When monoclinic In2GeSiO7 (Cm) (ε_biax = -1.2% in the (010) plane) is calculated with PBE, the strain energy per atom is 2.221 meV atom⁻¹ and the half-trace of the in-plane stress tensor (compression negative) is -2.067 GPa.